DFT results

Within DFT (PBE), CoNiSi2 (Pmn21) (-1% biaxial strain in the (100) plane) is found to have an electronic DOS in a window of about ±0.2 eV centered on the Fermi energy of 0.341 states/eV per atom, an E_strain of 0.940 meV per atom and a half-trace of the in-plane stress tensor (compression negative) of -1.226 GPa. Within DFT (r2SCAN), Mn3Ni3SbP2 (P-6) is found to have an electronic DOS in a window of about ±0.2 eV centered on the Fermi energy of 0.561 states/eV per atom, a spin polarisation in the vicinity of the Fermi level of -15.19 % and a maximum local spin moment of 3.374 μ_B. Within DFT (PBEsol), epsilon-Ag3Sn (Pmmn) (+1.2% biaxial strain in the (001) plane) (remark: doubtful: the k-mesh, or the interpolation on it, may be too coarse) is found to have an electronic DOS in a window of about ±0.2 eV centered on the Fermi energy of 0.243 states/eV per atom. Within DFT (PBE), stannite-type Cu2FeSnSe4 is found to have an electronic DOS in a window of about ±0.2 eV centered on the Fermi energy of 0.402 states/eV per atom, a spin polarisation in the vicinity of the Fermi level of -46.28 % and a maximum local spin moment of 3.038 μ_B.